When Os on the vanadium site (Os_V) in zircon scandium vanadate is calculated with the study of a defect (r²SCAN, along one configuration coordinate), the FWHM of the defect emission band at 300 K is 0.63 eV and the defect electron-phonon coupling strength (Huang-Rhys S) is 11.9.

When P on the O site (PO) in hexagonal Ba3Te2O9 (P6_3/mmc) is calculated with the study of a defect (r²SCAN, along one configuration coordinate), the FWHM of the defect emission band at 300 K is 0.62 eV and the defect electron-phonon coupling strength (Huang-Rhys S) is 27.1.

When Mn on the In site (MnIn) in stannite-type CuZn2InS4 is calculated with the study of a defect (r²SCAN, along one configuration coordinate), the FWHM of the defect emission band at 300 K is 0.18 eV.

When Ge on the N site (GeN) in triclinic MgC20N2F28 (P-1) is calculated with the study of a defect (r²SCAN+rVV10, along one configuration coordinate), the FWHM of the defect emission band at 300 K is 0.50 eV and the defect electron-phonon coupling strength (Huang-Rhys S) is 12.2.

When Hg on the Si site (HgSi) in monoclinic Ge4SiSe6 (Cc) is calculated with the study of a defect (r²SCAN+rVV10, along one configuration coordinate), the FWHM of the defect emission band at 300 K is 0.38 eV and the defect electron-phonon coupling strength (Huang-Rhys S) is 30.2.

When Au on the Pb site (AuPb) in massicot (lead(II) oxide) is calculated with the study of a defect (r²SCAN+rVV10, along one configuration coordinate), the FWHM of the defect emission band at 300 K is 0.58 eV and the defect electron-phonon coupling strength (Huang-Rhys S) is 37.3.

When Cu on the Si site (CuSi) in 8H-silicon carbide is calculated with the study of a defect (r²SCAN, along one configuration coordinate), the FWHM of the defect emission band at 300 K is 0.33 eV and the defect electron-phonon coupling strength (Huang-Rhys S) is 2.3.

We ran the study of a defect (r²SCAN+rVV10, along one configuration coordinate) on Cu on the Cd site (CuCd) in tetragonal Hg2Cd3SeS4 (I-4m2) and found that its FWHM of the defect emission band at 300 K is 0.23 eV and its defect electron-phonon coupling strength (Huang-Rhys S) is 8.5.

We ran the study of a defect (r²SCAN, along one configuration coordinate) on Ni on the Al site (NiAl) in monoclinic YAl7N8 (Cm) and found that its FWHM of the defect emission band at 300 K is 0.53 eV and its defect electron-phonon coupling strength (Huang-Rhys S) is 7.5.

When Co on V's site in tetragonal LaVO4 (I41/amd) is calculated with the study of a defect (r²SCAN, along one configuration coordinate), the FWHM of the defect emission band at 300 K is 0.74 eV and the defect electron-phonon coupling strength (Huang-Rhys S) is 15.1.

When Bi on Te's site in Mg2TeSe (R3m) is calculated with the study of a defect (r²SCAN+rVV10, along one configuration coordinate), the FWHM of the defect emission band at 300 K is 0.37 eV and the defect electron-phonon coupling strength (Huang-Rhys S) is 15.5.

We ran the study of a defect (r²SCAN, along one configuration coordinate) on Na on the Pb site (NaPb) in monoclinic Pb3TiO5 (P2_1) and found that its FWHM of the defect emission band at 300 K is 0.57 eV and its defect electron-phonon coupling strength (Huang-Rhys S) is 18.6.

When K on Pb's site in Pb4TiO6 (Cc) is calculated with the study of a defect (r²SCAN, along one configuration coordinate), the FWHM of the defect emission band at 300 K is 0.56 eV and the defect electron-phonon coupling strength (Huang-Rhys S) is 16.3.

When V on Sb's site in Sb8Se9S3 (P-1) is calculated with the study of a defect (r²SCAN+rVV10, along one configuration coordinate), the FWHM of the defect emission band at 300 K is 0.38 eV and the defect electron-phonon coupling strength (Huang-Rhys S) is 14.4.

When K on Sr's site in Sr4Ti3O10 (I4/mmm) is calculated with the study of a defect (r²SCAN, along one configuration coordinate), the FWHM of the defect emission band at 300 K is 0.60 eV and the defect electron-phonon coupling strength (Huang-Rhys S) is 13.3.

We ran the study of a defect (r²SCAN+rVV10, along one configuration coordinate) on Ge on the Bi site (GeBi) in monoclinic SrBi2O4 (C2/m) and found that its FWHM of the defect emission band at 300 K is 0.62 eV and its defect electron-phonon coupling strength (Huang-Rhys S) is 25.8.

We ran the study of a defect (r²SCAN, along one configuration coordinate) on N on the O site (NO) in tetragonal hafnium germanate (I4_1/a) and found that its FWHM of the defect emission band at 300 K is 0.69 eV and its defect electron-phonon coupling strength (Huang-Rhys S) is 23.8.

We ran the study of a defect (r²SCAN, along one configuration coordinate) on Rh on the vanadium site (Rh_V) in orthorhombic magnesium orthovanadate (Cmce) and found that its FWHM of the defect emission band at 300 K is 0.61 eV and its defect electron-phonon coupling strength (Huang-Rhys S) is 9.7.

We ran the study of a defect (r²SCAN, along one configuration coordinate) on Mn on the vanadium site (Mn_V) in cubic TiV2O7 (Pa-3) and found that its FWHM of the defect emission band at 300 K is 0.62 eV and its defect electron-phonon coupling strength (Huang-Rhys S) is 8.8.

When Rh on the Hf site (RhHf) in orthorhombic hafnium carbodiimide (Pbcn) is calculated with the study of a defect (r²SCAN, along one configuration coordinate), the FWHM of the defect emission band at 300 K is 0.56 eV and the defect electron-phonon coupling strength (Huang-Rhys S) is 3.5.

When Ag on the Cd site (AgCd) in orthorhombic Cd4Se3S (Pmn2_1) is calculated with the study of a defect (r²SCAN+rVV10, along one configuration coordinate), the FWHM of the defect emission band at 300 K is 0.24 eV and the defect electron-phonon coupling strength (Huang-Rhys S) is 9.0.

We ran the study of a defect (r²SCAN, along one configuration coordinate) on Mo on the Ag site (MoAg) in chalcopyrite silver indium sulfide and found that its FWHM of the defect emission band at 300 K is 0.33 eV and its defect electron-phonon coupling strength (Huang-Rhys S) is 14.3.

We ran the study of a defect (r²SCAN, along one configuration coordinate) on Ca on the Al site (CaAl) in triclinic Al17O21N3 (P1) and found that its FWHM of the defect emission band at 300 K is 0.76 eV and its defect electron-phonon coupling strength (Huang-Rhys S) is 13.2.

We ran the study of a defect (r²SCAN, along one configuration coordinate) on Cu on the Ga site (CuGa) in beta-gallium(III) selenide and found that its FWHM of the defect emission band at 300 K is 0.23 eV and its defect electron-phonon coupling strength (Huang-Rhys S) is 6.0.

When C on N's site in Zn2GaPN4 (I-4) is calculated with the study of a defect (r²SCAN, along one configuration coordinate), the FWHM of the defect emission band at 300 K is 0.51 eV and the defect electron-phonon coupling strength (Huang-Rhys S) is 7.5.

We ran the study of a defect (r²SCAN, along one configuration coordinate) on Ge on the P site (GeP) in tetragonal MgBeSi2P4 (I-4) and found that its FWHM of the defect emission band at 300 K is 0.30 eV and its defect electron-phonon coupling strength (Huang-Rhys S) is 7.0.

We ran the study of a defect (r²SCAN+rVV10, along one configuration coordinate) on Au on Hg's site in cinnabar (HgS) (P3221) and found that its FWHM of the defect emission band at 300 K is 0.42 eV and its defect electron-phonon coupling strength (Huang-Rhys S) is 35.1.

We ran the study of a defect (r²SCAN+rVV10, along one configuration coordinate) on Bi on the Si site (BiSi) in tetragonal Ag2MgSiTe4 (I-42m) and found that its FWHM of the defect emission band at 300 K is 0.19 eV and its defect electron-phonon coupling strength (Huang-Rhys S) is 6.1.

When Ga on the Si site (GaSi) in monoclinic silica (Cm) is calculated with the study of a defect (r²SCAN, along one configuration coordinate), the FWHM of the defect emission band at 300 K is 0.89 eV and the defect electron-phonon coupling strength (Huang-Rhys S) is 17.7.

When Sb on the Ge site (SbGe) in layered monoclinic germanium disulfide is calculated with the study of a defect (r²SCAN+rVV10, along one configuration coordinate), the FWHM of the defect emission band at 300 K is 0.48 eV and the defect electron-phonon coupling strength (Huang-Rhys S) is 18.3.

When Mo on the Nb site (MoNb) in monoclinic calcium pyroniobate is calculated with the study of a defect (r²SCAN, along one configuration coordinate), the FWHM of the defect emission band at 300 K is 0.66 eV and the defect electron-phonon coupling strength (Huang-Rhys S) is 11.1.

When As on the O site (AsO) in anticotunnite lithium oxide is calculated with the study of a defect (r²SCAN, along one configuration coordinate), the FWHM of the defect emission band at 300 K is 0.70 eV and the defect electron-phonon coupling strength (Huang-Rhys S) is 14.5.